Simulation summary

F at an interstitial site in amorphous In-Ga-Zn oxide (In:Ga:Zn = 2:3:1 at. ratio), EF at the CBM, referenced to ½F2; HISS (remark: a learned potential made the glass; not checked against measurements); σ of the defect formation energy E^f over all sampled sites for q = -1: 0.32 eV
amorphous InGaZnO4, Zn atom (bonded to 4 O; to 5 O without the defect; 2.35 Å from the defect) at an O vacancy (charge +2; the missing O was bonded to 1 In and 2 Zn; nearest metals In at 2.2 Å, Zn at 2.4 Å, Zn at 2.5 Å, Ga at 2.7 Å and Ga at 2.8 Å); HSE06 on r²SCAN geometries (remark: such values missed their lab check; a learned potential made the glass); ⁶⁷Zn quadrupole coupling constant (C_Q): -17.2 MHz
a Ge dangling bond (backed by three Ge) near the interface of GeO2 on Ge(001), 1.5 Å into the Ge from interface 2, total charge 0, reaction: Ge• + H2 → Ge-H + H; r2SCAN meta-GGA (remark: one path at one site in one model; the released atom ends up bonded, not free; not checked against measurements); ETS relative to neutral DB + H2(g): 1.01 eV; reaction energy at infinite separation of reactants and products: 1.57 eV
Ag (silver) (space group Fm-3m), palladium at a substitutional site (Pd_Ag); RPBE + defect scattering theory; specific residual resistivity (dilute limit): 0.416 μΩ cm per at.%
aqueous wet-etch step in which HF breaks the Ge-H bond of Ge(GeH3)2(OH)-H (a cluster model for germanium), extra explicit H2O: 3, etchant: 1 mol/L, pathway: direct, no adduct; ωB97M-V/C-PCM//B3LYP-D4 (remark: this method missed its lab check; ωB97M-V's barriers for Ge and SiGe are far above those from measured etch rates); Δ‡G at 25 °C (greatest increase from the reactants or any preceding local minimum): 129.0 kJ/mol; log10(k_Eyring/s⁻¹) per bond at 25 °C with 1 mol/L etchant: -9.8
diamond cubic silicon, defect pair of zinc at a substitutional site and arsenic at a substitutional site (Zn_Si–As_Si), minimum-energy configuration at every charge state; HSE06 hybrid DFT (remark: the spin is unsure); (+/0) donor level above the valence band: 0.02 eV; pressure coefficient of the energy separation from the VBM up to the (+1/0) level: -6 meV/GPa; pressure coefficient of the energy separation from the (+1/0) level up to the CBM: -12 meV/GPa
substrate-free ZrO2 film 8 cation layers thick, cut parallel to the (011) plane of the monoclinic P21/c crystal, after adsorption of 2 H2O per 38 Å² on each of the two surfaces; LDA on r²SCAN+rVV10 geometries (remark: not checked against measurements); relative energy (references: bulk monoclinic P21/c and free H2O, 0 K): 24.0 meV per cation
a-Si3N4 with an areal density of 4.3 per nm² for NH2 and 4.3 per nm² for NH, reaction N-H* + AlMe2(OiPr) → N-AlMe(OiPr)* + CH4 (AlMe2(OiPr) = isopropoxodimethylaluminium), in-plane cell area 1.16 nm²; r²SCAN+rVV10 (remark: not checked against measurements; its edge-sharing tetrahedra may be unusually reactive; one patch of a glass that a learned potential made; the slab has a lower form); final-state energy with products adsorbed, relative to reactants at infinite separation: -2.47 eV; ΔE_rxn (separated reactants → separated products): -2.37 eV; ΔE_des (gaseous product): 0.10 eV
amorphous Ga-Zn oxide (Ga:Zn = 1:1), Ga atom (bonded to 5 O; 3.44 Å from the defect) at an O vacancy holding one H (charge -1; as H on metal; the missing O was bonded to 3 Ga; nearest metals Ga at 1.8 Å, Ga at 1.9 Å, Ga at 2.3 Å, Zn at 3.1 Å and Zn at 3.2 Å); r2SCAN meta-GGA (remark: such values missed their lab check; a learned potential made the glass; metals trap two of the electrons, and in HSE06 such forms are almost never as stable as charge +1); ⁷¹Ga quadrupolar coupling constant C_Q: 15.1 MHz; ηQ: 0.32
amorphous Ga2O3, Ga atom (bonded to 4 O at 1.81 to 1.85 Å), undefected host, quenched structure no. 2; HSE06 on r²SCAN geometries (remark: such values missed their lab check; a learned potential made the glass); ⁷¹Ga quadrupolar coupling constant C_Q: 18.4 MHz
amorphous HfO2 with 6.7 OH per nm², reaction O-H* + Ru(EtCp)(NC4H4) → O-Ru(NC4H4)* + EtCpH (Ru(EtCp)(NC4H4) = (ethylcyclopentadienyl)(pyrrolyl)ruthenium), 1.19 nm² cell, gas at 10 Pa; transition-state theory on ωB97M-V//r²SCAN+rVV10 (remark: r2SCAN+rVV10 missed its lab check on sticking probabilities; one patch of a glass that a learned potential made; with estimated vibrations); base-10 logarithm of the unimolecular rate constant from the adsorbed state in s⁻¹ at 250 °C: -14.9
amorphous In2O3, O atom (bonded to 4 In at 2.09 to 2.28 Å), undefected host, quenched structure no. 1; HSE06 on r²SCAN geometries (remark: such values missed their lab check; a learned potential made the glass); ¹⁷O QCC (C_Q): 2.52 MHz